triclinic Ti2Ta4Nb5 [P-1], (1-33) facet by DFT-r2SCAN => surface energy 2.37 J/m²
triclinic Na2CaP2O7 [P-1] by DFT-r2SCAN => magnetic moment 0.00 μB per atom